- ordered In0.125Ga0.875As0.25Sb0.75 (space group P1), neutral point defect V_{Ga} (site 6 of 7), 32-atom host supercell, chemical potentials taken from the elemental phases: DFT-HSE06 (remark: doubtful: it includes the strain energy of another functional's geometry) E_f 3.3 eV
- Al3Ga2Zn2 (space group P-1), neutral point defect V_{Al} (next to 6 Al, 2 Ga and 4 Zn), 28-atom host supercell, chemical potentials taken from the elemental phases: DFT-r2SCAN E_f 0.2 eV
- CaSc4Se5 (space group C2/m), neutral Ca-on-Sc antisite (site 1 of 2), 30-atom cell, from the pure elements: DFT-HSE06 (remark: doubtful: it includes the strain energy of another functional's geometry) E_f -0.5 eV
- LaY14Zr (space group P4/mmm), neutral La-on-Y antisite (site 4 of 5), 32-atom cell, from the pure elements: r2SCAN+SOC (remark: doubtful: it includes the strain energy of another functional's geometry) E_f 0.0 eV